{"formula": "N8Sc3Zr5", "sg": "R-3m", "case": "compare: mixture", "xc": "RPBE", "Eg (RPBE) [eV]": 0.00}
{"formula": "Al2Hf5N3", "sg": "R-3m", "case": "compare: mixture", "xc": "RPBE", "Eg (RPBE) [eV]": 0.00}
{"formula": "Ge2NbTi2", "sg": "P4/mbm", "case": "compare: mixture", "xc": "RPBE", "Eg (RPBE) [eV]": 0.00}